HSE06 run on hexagonal gallium nitride, Mn-H pair (Mn_{Ga}–H_{i}), charge +1, spin 2, about Cs symmetry, nucleus: Ga with 4 N at 1.92 to 1.99 Å, 2.78 Å from the atom with the most spin (remark: the isotropic part lacks core polarization) finished: A_iso(⁶⁹Ga) = 12.4 MHz, Ga-69 dipolar hyperfine constant A_dip (A∥ = A_iso + 2A_dip) = 0.98 MHz
r²SCAN on HSE06 geometries run on monoclinic gallium(III) oxide, Ca-In pair (CaGa–InGa), charge 0, spin 1/2, on the Ga site with 6 O at a mean 2.00 Å and the Ga site with 6 O at a mean 2.00 Å, about C1 symmetry, nucleus: Ga with 4 O at 1.81 to 1.90 Å, 1.9 Å from the atom with the most spin (remark: the isotropic part lacks core polarization; in a test radical the isotropic part was over 25% off the all-electron value) finished: A_iso(⁶⁹Ga) = -75.2 MHz, Ga-69 dipolar hyperfine constant A_dip (A∥ = A_iso + 2A_dip) = 1.60 MHz
HSE06 run on ZB gallium arsenide, Ta in an interstitial position (Ta_{i}), charge +2, spin 3/2, about Td symmetry, nucleus: Ga with 4 As at 2.44 to 2.48 Å, 4.72 Å from the atom with the most spin, mean of 12 alike (remark: the isotropic part lacks core polarization) finished: A_iso(⁶⁹Ga) = 7.49 MHz, Ga-69 dipolar hyperfine constant A_dip (A∥ = A_iso + 2A_dip) = 0.49 MHz